HSE predicts that La₆MnSn₂S₁₄(10-10) surface (space group P3) (terminated by S over S, La, SnS, S, La and S, from the bulk band edges) has an ionization potential (IP) of 6.03 eV.
HSE predicts that BaSc₄Si₅O₁₇(100) surface (space group P2₁/m) (terminated by 2 O over Sc₂O₇, from the bulk band edges) has an ionization potential (IP) of 8.09 eV.
HSE predicts that Ca₂NiPtO₆(20-1) surface (space group C2/m) (terminated by half a plane of Ni over 2 O, from the bulk band edges) has an ionization potential (IP) of 5.27 eV.
r2SCAN+rVV10 gives SiSeS(010) surface (space group Ima2) (terminated by Se over S, from the bulk band edges) an ionization potential (IP) of 6.07 eV.
HSE predicts that WMoF₆(01-12) surface (space group R-3) (terminated by half a plane of F over 2 F and WMo, from the bulk band edges) has an ionization potential (IP) of 5.85 eV.
r²SCAN gives the (110) surface of rock-salt YN (space group Fm-3m) (ending in YN over YN, from the bulk band edges) an ionization potential (IP) of 3.21 eV.
r²SCAN predicts that YVO₂(SeO₃)₂(110) surface (space group Aem2) (terminated by O over O and O, from the bulk band edges) has an ionization potential (IP) of 7.48 eV.
r²SCAN gives lanthanum oxyorthosilicate(10-1) surface (space group C2/c) (terminated by half a plane of O over O, from the bulk band edges) an ionization potential (IP) of 6.13 eV.
r²SCAN predicts that triclinic calcium arsenate fluoride apatite(101) surface (terminated by half a plane of O over Ca, half a plane of O and O, from the bulk band edges) has an ionization potential (IP) of 6.78 eV.
r²SCAN gives Zn₂SiO₅(110) surface (space group Imm2) (terminated by half a plane of O over ZnO, from the bulk band edges) an ionization potential (IP) of 7.14 eV.
r²SCAN predicts that Ga₂GeO₅(101) surface (space group Pnnm) (terminated by O over O and GaGe, from the bulk band edges) has an ionization potential (IP) of 8.08 eV.
r²SCAN predicts that cubic perovskite PTO(211) surface (terminated by half a plane of O over PbTiO, from the bulk band edges) has an ionization potential (IP) of 6.21 eV. Experiment gives PbTiO3 (P4mm) an ionisation energy of 6.9 eV (valence band maximum relative to vacuum).
r2SCAN+rVV10 predicts that the (10-2) surface of C14H20CuN4O12Zn (space group P-1) (ending in half a plane of H4O2 over HO, from the bulk band edges) has an ionization potential (IP) of 5.06 eV.
HSE gives the (10-2) surface of Cs6Cr2O7 (space group P21/c) (ending in CsO over Cs, from the bulk band edges) (remark: The ionisation energy lies outside the usual range, so it may be wrong) an ionization potential (IP) of 2.28 eV.
HSE predicts that Zn₂TeSe(010) surface (space group Cm) (terminated by Zn₂TeSe over Zn₂TeSe, from the bulk band edges) has an ionization potential (IP) of 5.77 eV.
r2SCAN+U gives the (013) surface of Ag2MgFeF7 (space group Imma) (ending in 2 F over 2 F and AgMg2Fe, from the bulk band edges) an ionization potential (IP) of 6.68 eV.